Calculated properties

Q: What does r2SCAN+rVV10 give for the etch step (*Ge)(*Si)(*SiH)SiF + HF(g) → (*Ge)(*Si)SiF2 + *SiH2 (HF breaking the Si-Si dimer bond; Ge in place of one of the site's Si neighbours) on Si(100)-(2×1) surface with every surface dimer terminated by one H per atom (simulation cell with a 1.18 nm² cross-section parallel to the surface) (remark: not checked against measurements)?
A: The E$_{ads}$ before reaction (negative = bound) is -0.38 eV and the ΔE$_{rxn}$ (separated reactants → product) is -1.59 eV.

Task: estimate the rev-vdW-DF2//r2SCAN+rVV10 result for the etch step (*O)2SiF2 + SF4(g) → (*O)SiF3 + *OSF3 (SF4 breaking the Si-O back bond) on α-quartz SiO$_{2}$(0001) with a silanol number of 9.7 OH/nm² (all geminal) (computational cell spanning 1.44 nm² in the surface plane) (remark: not checked against measurements).
Answer: adsorption energy E$_{ads}$ before reaction (negative = exothermic) -0.53 eV, ΔE (separated reactants → product) 1.56 eV and product energy relative to the separated reactants at the best site found 1.37 eV

Q: What does ωB97M-V//r2SCAN+rVV10 with a CCSD(T) cluster correction give for the etch step (*N)2(*NH)Si(NH2) + SF4(g) → (*N)2(*NH)SiF + SF3(NH2)(g) (SF4 replacing NH2) on β-Si3N4(0001) with 6.0 NH2 and 6.0 NH per nm² (1.50 nm² cell) (remark: not checked against measurements)?
A: The E$_{ads}$ before reaction (negative = bound) is -0.39 eV, the reaction energy at infinite separation of both reactants and products is -1.50 eV, the reaction energy to the adsorbed products, referenced to the separated reactants, excluding desorption is -2.20 eV and the E$_{des}$ of the gaseous product is 0.70 eV.

Q: What does rev-vdW-DF2//r2SCAN+rVV10 give for the reaction GeH4(g) → GeH3* + H* (dissociative adsorption; GeH3 goes to the Ge atom and H to the Si atom) at two neighbouring rebonded atoms at a step's foot (bare Si and bare Ge) on otherwise H-covered Si(001)-2×1 with rebonded SB steps (4.73 nm² cell) (remark: not checked against measurements)?
A: The E$_{ads}$ before reaction (negative = bound) is -0.55 eV and the reaction energy ΔE, separated reactants → product is -2.33 eV.